DFT results

Task: estimate the PBE result for B2 NiAl (space group Pm-3m, no. 221).
Answer: transverse speed of sound in a polycrystal 3.503 km/s, elastic Debye temperature 507.5 K, elastic constant C11 202.7 GPa, elastic constant C12 137.1 GPa, elastic constant C13 135.5 GPa and elastic constant C33 207.3 GPa
In experiments on it, the C11 is 212 GPa (B2, single crystal, 298 K) and the C12 is 143 GPa (B2, single crystal, 298 K).